Simulation summary

rev-vdW-DF2//r2SCAN+rVV10 gives the etch step (*O)3Si(CH3) + HF(g) → (*O)2SiF(CH3) + *OH (HF breaking the Si-O back bond) on α-cristobalite SiO2(101) with 4.9 Si-CH3 per nm² (1.63 nm² supercell) (remark: r2SCAN+rVV10 missed its lab check on barriers; a higher saddle may lie on the way; the saddle covers only a later part of the step) an activation barrier relative to the adsorbed reactants of 1.31 eV and a ΔE‡ measured from the separated reactants of 0.90 eV.